DFT results

DFT (r2SCAN) run on NiIr16Si15 (space group Cm) finished: volume = 13.9 Å3/atom
DFT (r2SCAN) run on PrMgSi2 (space group I41/amd) finished: mean formation energy of a set of vacancies = 1.18 eV
derived from HSE06, and from the study of doping limits (r2SCAN, against HSE06's band edges) run on dimagnesium silicide (space group Fm-3m) finished: Fermi energy range ΔEF between the two doping limits = 1.54 eV
DFT (r2SCAN) run on PuGe3 (space group Pm-3m) finished: formation energy per atom = -0.39 eV/atom